compound  symmetry  system  theory  remark  result
polar orthorhombic (Pca21) Hf0.5Zr0.5O2 with Al on 6.25% of the cation sites and F on 3.12% of the anion sites  -  stress-free, one quasi-random Hf15Zr15Al2O62F2 cell, single domain, axis 1 the long one and 3 along the polarization as counted from fluorite  LDA  not checked against measurements  piezoelectric charge coefficient (d33) -2.5 pm/V; piezoelectric charge coefficient (d31) -2.7 pm/V; piezoelectric charge coefficient (d32) -2.3 pm/V; piezoelectric charge coefficient (d15) -3.3 pm/V; piezoelectric charge coefficient (d24) 7.9 pm/V; d33,f with in-plane substrate clamping, along c -4.07 pm/V
Li on free-standing pristine graphene under +2% biaxial strain (tensile)  -  -  rev-vdW-DF2 on r2SCAN+rVV10 geometries  not checked against measurements  energy barrier for passing through the monolayer from the landing site 6.62 eV
hydroxylated anatase TiO2(001), with 4.7 terminal OH per nm²  -  reaction O-H* + O-Ti(OH)3* → (O)2Ti(OH)2* + H2O (condensation; following O-H* + TiCl4 → O-TiCl3* + HCl and then O-TiCl3* + H2O → O-TiCl2(OH)* + HCl and then O-TiCl2(OH)* + H2O → O-TiCl(OH)2* + HCl and then O-TiCl(OH)2* + H2O → O-Ti(OH)3* + HCl; the grafted Ti is bonded to two O of the surface), 1.28 nm² cell  RPBE//r2SCAN+rVV10  not checked against measurements  activation energy barrier (E_a) 0.46 eV; E_b,rev referenced to the adsorbed products 0.06 eV
TiCpCl3 adsorbed on Si-terminated C54-TiSi2(111) precovered with 3.7 N(CH3)2 per nm²  -  1.36 nm² cell  r2SCAN+rVV10//rev-vdW-DF2  the same calculation in rev-vdW-DF2 missed its lab check on clean surfaces  binding energy to the surface (negative if bound) -0.70 eV; ΔE_ads relative to the clean surface (positive = weaker adsorption) -0.11 eV
SiH3CH3 adsorbate on delta-Ni2Si(100) indexed with b < a < c, Ni termination, precovered with Cl at 5.7 nm⁻²  -  1.05 nm² cell  RPBE//rev-vdW-DF2  the same calculation in rev-vdW-DF2 missed its lab check on clean surfaces; it may split as it lands  ΔE_ads relative to the clean surface (positive = weaker adsorption) 0.52 eV
Hf(NH2)Cp adsorbed on Hf/N-terminated HfN(100)  -  -  rev-vdW-DF2  -  shortest interfacial Hf–N bond, adsorbate Hf to surface N 2.11 Å; shortest Hf(adsorbate)–Hf(surface) bond length 3.14 Å; shortest interfacial C–Hf bond, adsorbate C to surface Hf 2.79 Å; shortest interfacial N–Hf bond, adsorbate N to surface Hf 2.29 Å; length of the longest Hf-C bond within the adsorbed species 2.55 Å; largest C-C bond length inside the adsorbate 1.44 Å
o-Hf0.5Zr0.5O2(100)/a-SiO2 heterostructure  -  O atom (bonded to 1 Si at 1.64 Å, 1 Zr at 2.18 Å and 1 Hf at 2.35 Å; 3.9 Å from the defect's centre; 0.3 Å into the orthorhombic Hf0.5Zr0.5O2 from the interface) at an O vacancy with added 2 H (charge -2; 0.1 Å into the amorphous SiO2 from the interface) in a stack  r2SCAN ΔSCF on HSE06 geometries  atoms' shifts narrowly missed their lab check; one small model of the interface; the alloy is an ordered stand-in  O 1s CLS vs. the same atom with the defect absent -0.45 eV
stibnite antimony trisulfide  -  point defect Cd_Sb, on the 4c site with 6 S neighbours at a mean 2.84 Å  DD-RSH-CAM  -  r_min(Cd–S), charge state q = +1 2.57 Å; off-center displacement of Cd (charge state +1) 0.87 Å; r_min(Cd–S), charge state q = -1 2.56 Å; off-center displacement of Cd (charge state -1) 0.50 Å
(101) face of α-cristobalite (SiO2) bearing 4.9 single silanols (≡Si–OH) per square nanometre  -  reaction O-H* + SiH3(NsBu2) → O-SiH2(NsBu2)* + H2 (first ligand exchange; NsBu2 = di-sec-butylamido), 1.63 nm² cell  rev-vdW-DF2//r2SCAN+rVV10  not checked against measurements  initial-state adsorption energy ΔE_ads (negative if energetically favourable) -0.69 eV; reaction energy with reactants and products at infinite separation -1.43 eV; overall reaction energy at the most favourable site found (isolated reactants → isolated products) -1.56 eV; relative energy of the adsorbed product state before desorption (separated reactants = 0) -1.51 eV; energy of desorption of the volatile reaction product 0.09 eV
amorphous InGaZnO4 with 6.9 OH per nm²  -  loss peak (mostly the bend of OH bonded to Hf and In) in the infrared difference spectrum (after less before, reacting groups only, field normal to the surface, 20 cm-1 line width) of the step O-H* + O-HfCl3* → (O)2HfCl2* + HCl (earlier: HfCl4 binds at O-H and loses Cl as HCl), 1.2 nm² cell  r2SCAN+rVV10  not checked against measurements; one small patch, and a learned potential made the glass; the product may have lower forms  IR int. loss (normalized per cell, height-matched single line) 15 km/mol
InP (indium phosphide)  F-43m  In vacancy sitting at the P core of a Lomer edge dislocation, Burgers vector 1/2⟨110⟩, line along ⟨110⟩, glide plane (001), core structure: 5/7 ring, one defect per 16.7 Å of line  dielectric-dependent r2SCAN hybrid on r2SCAN geometries  the same calculation in r2SCAN missed its lab check in Si; includes the potential of a charged line, which depends on the cell; the crystal between the cell's cores is strongly sheared; a neighbour fills the vacancy at the core or in the bulk  segregation energy to the dislocation for charge state +1, sign chosen so that positive means attraction 2.28 eV
H2O2* → 2 OH* step on Mo(110) bearing an adlayer of 12.5 CO/nm²  -  1.12 nm² cell  harmonic transition-state theory on RPBE//rev-vdW-DF2  no saddle was found on the path; the reactant is unbound in this method, so this means little  log10(k_f/s⁻¹) at 200 °C 13.0; log10(k_f/s⁻¹) at 300 °C 13.1; log10(k_f/s⁻¹) at 400 °C 13.1